First-principles data

BaLaFe2O6 in Fm-3m / r2SCAN+U / states at the Fermi level per eV per atom of its element (Ba 5d): 0.001 / states at the Fermi level per eV per atom of its element (La 5d): 0.001 / states at the Fermi level per eV per atom of its element (La 4f): 0.002 / states at the Fermi level per eV per atom of its element (Fe 3d): 0.15 / states at the Fermi level per eV per atom of its element (O 2p): 0.15
Ti3Nb3Ge2Si in P-62m / r²SCAN / nearest neighbours (Ti–Si): 2.48 Å / nearest neighbours (Ti–Ge): 2.61 Å / nearest neighbours (Nb–Ge): 2.74 Å
Cs3AgCd2F9 in P-3m1 / r²SCAN / magnetic moment: 0.07 μB per atom
C2H7N5O4 in P2_1/c / r2SCAN+rVV10 / electron effective mass: 33.00 electron masses
HfAu2Zn8 in Immm / r²SCAN / permittivity at 633 nm (ε1): -4.4 / permittivity at 633 nm (ε2): 28
CuC3H6S3I in P-1 / r2SCAN+rVV10 / hole mass (along a): 0.98 m_e / hole mass (at 7° from the normal to the ab plane): 26 m_e
CsKEu2I6 in Amm2 / r2SCAN+rVV10 / quadrupole coupling size (K): 1.24 MHz / highest NQR line (K): 0.620 MHz / field gradient Vzz (Eu): 1.83 ×10²¹ V/m² / field gradient's asymmetry (Eu): 0.66 / quadrupole coupling size (Eu): 40.0 MHz / highest NQR line (Eu): 11.2 MHz
NiCrO(PO4) in C2/c / r2SCAN+U / bulk modulus: 177 GPa
LaRh4Ga6 in P-6m2 / r²SCAN / nearest neighbours (Rh–Ga): 2.53 Å / nearest neighbours (La–Ga): 3.19 Å
Ba2Cu3AlGe4 in P-4m2 / r²SCAN / wavelength (dip in reflectance): 620 nm / reflectance (dip in reflectance): 39 %
Ba3Fe2AlO9 in P-3m1 / r2SCAN+U / interband ε2 (0.5 eV): 10 / interband ε2 (0.75 eV): 8.3 / interband ε2 (1 eV): 8.2 / interband ε2 (1.25 eV): 11 / interband ε2 (1.5 eV): 8.1 / interband ε2 (2 eV): 3.4
YIr4Ge6 in I-42m / r²SCAN / states at Fermi level with spin-orbit coupling: 0.21 per eV per atom
Sc2VCo2 in C2/c / r²SCAN / plasma frequency: 2.21 eV / rms Fermi velocity: 1.91 ×10⁵ m/s / resistivity times mean free path: 21.4 ×10⁻¹⁶ Ω m² / lowest plasma frequency: 1.76 eV / highest plasma frequency: 2.81 eV / resistivity times mean free path along best axis: 14.7 ×10⁻¹⁶ Ω m²
Ba2Cu2PtO6 in Cm / r2SCAN+U / Neel temperature: 27 K / mean field temperature: 42 K / Curie Weiss temperature: 18 K / magnon bandwidth: 35 meV / fastest magnon speed: 5.9 km/s / slowest magnon speed: 1.4 km/s
Fr2MnBr6 in Fm-3m / r2SCAN+U+rVV10 / sizes of spin moments (with spin-orbit coupling, Mn): 3.58 μB
Fe5Pd2Pt5 in C2/m / r²SCAN / volume: 14.2 Å³ per atom
Pd12AlSn3 in P4/mmm / r²SCAN / plasma frequency: 3.05 eV / rms Fermi velocity: 3.06 ×10⁵ m/s / resistivity times mean free path: 19.5 ×10⁻¹⁶ Ω m² / lowest plasma frequency: 2.74 eV / highest plasma frequency: 3.20 eV / resistivity times mean free path along best axis: 18.5 ×10⁻¹⁶ Ω m²
Ba3Ga(BO3)3 in R-3 / r²SCAN / calculated band gap: 4.77 eV
AgPS3 in C2/m / r²SCAN / mean Bader basin volume (Ag): 21.4 Å³ / mean Bader basin volume (P): 10.3 Å³ / mean Bader basin volume (S): 26.5 Å³
YNi9Zn2 in R-3m / r²SCAN / mean Bader basin volume (Y): 13.5 Å³ / mean Bader basin volume (Ni): 12.4 Å³ / mean Bader basin volume (Zn): 12.8 Å³
Ni2Zn in C2/m / r²SCAN / mean Bader charge (Ni): -0.13 e / mean Bader charge (Zn): 0.25 e
Zr4InSi in P4/mcc / r²SCAN / bulk modulus: 113 GPa
CsHgAl2I8 in P-3 / r2SCAN+rVV10 / sizes of spin moments (with spin-orbit coupling, Hg): 0.34 μB
LaY2Al3 in P4/mmm / r²SCAN / bulk modulus: 60 GPa